First-principles data

r²SCAN gives Na2MnZrSe4 (space group I-4) a volumetric mass density of 3.52 g/cm3 and a cohesive energy per atom of 3.91 eV/atom. r²SCAN gives trigonal Y2Co3Al (space group #152) a volumetric mass density of 6.33 g/cm3, a cohesive energy per atom of 4.53 eV/atom and a total DOS at the Fermi energy of 0.705 per eV per atom. r2SCAN+U gives monoclinic Li5Fe4MoO10 (space group #12) a volumetric mass density of 4.63 g/cm3 and an E_compound − E_competing phases of 13 meV per atom. r²SCAN gives Cu3Tc4O12 (space group Im-3) (no spin) a volumetric mass density of 6.49 g/cm3, a cohesive energy per atom of 5.04 eV/atom and a total DOS at the Fermi energy of 0.536 per eV per atom.